Formula, Space group, Case, observed, Theory, Remark, Result
Cu5Ag, F-43m, -, -, MACE-MPA-0 (machine-learned potential), -, longitudinal wave velocity of the polycrystalline aggregate 4.320 km s⁻¹; transverse acoustic velocity vT in polycrystalline form 2.188 km s⁻¹; Debye temperature from elastic constants 307.3 K
chalcopyrite ZnSnN2, -, +1% [001] uniaxial strain, -, HSE06, -, computed VBM–CBM gap 1.1 eV
Pt2AuCu, P4/mmm, -, -, PBEsol, -, lowest Γ-point phonon frequency excluding acoustic modes (imaginary reported as negative) 102.3 cm-1
YGaP2, P-4m2, -, -, r²SCAN, -, electron band mass 0.40 m0
Ba4BiTe2Br, I4/mmm, -, -, HSE06, -, computed lowest direct bandgap 1.119 eV
VNi3, Fmmm, -, -, HISS, -, mean density of states in a window of roughly ±0.4 eV centred on EF 0.364 states/eV per atom; ω_max(Γ) of the simulation cell 313.6 cm-1
BaCdO2, Pnma, on the lattice of SrCdO2, -, HSE06, -, computed lowest direct bandgap 2.671 eV
MgZnIn, P-62m, constrained to the MgZnAl lattice, -, PBEsol, -, bulk resistivity at room temperature 9 μΩ cm
V3Ag, Cmmm, constrained to the Mo3Ag lattice, -, LDA, -, computed VBM–CBM gap 0.0 eV
Sr3NiO4, R-3c, -, -, r²SCAN, -, electron band mass 3.08 m0
CrN2, P63/mmc, -, -, HSE06, -, formation energy from the elements 0.0 eV per atom
TlSnI3, R-3, -, -, HISS, -, lowest Γ-point phonon frequency excluding acoustic modes (imaginary reported as negative) 16.69 cm-1
Fe5Ni, P4/mmm, "+3% uniaxial strain along [001], other dimensions held", -, LDA+SOC, not the ground state, mean density of states in a window of roughly ±0.2 eV centred on EF 0.960 states/eV per atom; largest atomic spin magnetic moment 2.385 μB; maximum absolute site-resolved orbital moment m_orb 0.061 μB
CsRbPb2Cl6, Pmn21, -, -, r²SCAN, -, atomic volume 33 Å3/atom
Mg3ZnO4, R-3m, -, -, LDA, -, formation energy from the elements -2.8 eV per atom
Ag2CdSnS4, I-42m, -, Ag2CdSnS4 (phase not stated): formation enthalpy = -383.3 kJ/mol (298 K), HSE06, -, formation energy from the elements -0.4 eV per atom